O adatom on a bare Au(111) slab, surface coverage 0.86 /nm² by r2SCAN+rVV10 (remark: the real surface's reconstruction is left out) → shortest bond from adsorbate O to surface Au 2.12 Å